Calculated properties

rutile-phase TiO2 containing 4 In and 4 Sb in place of Ti atoms per 8 formula units, zero-stress geometry in P-421m, lowest-energy atomic arrangement found, directions of the perfect rutile cell, taking a ≤ b; DFT-PBEsol (remark: the same calculation in r2SCAN+rVV10 missed its lab check; the gap is narrow, which makes responses unsure; undoped rutile TiO2 comes out much too soft); soft-mode fraction of the ionic dielectric constant along a: 0.13; relative contribution of the soft mode to the lattice dielectric constant along b: 0.13; relative weight of the soft mode in the phonon part of the permittivity (E ∥ c): 0.15